At the r²SCAN+rVV10 level, a short-circuited TiN(111)/Hf0.5Zr0.5O2(001)/TiN(111) capacitor with a polar Pca2_1 film and Ti-terminated electrodes (8 cation planes thick, ordered alloy, rock-salt TiN strained to fit the film, abrupt single-domain model, polarization counted from cubic fluorite, with 1/2 N added for each outermost cation at its top interface, at the top electrode) (remark: this method missed its lab check; a band edge is near the Fermi level in r2SCAN+rVV10, so carriers may spill into the film; includes any change in the interface's bonding) shows an effective screening length λ_eff of 0.091 Å.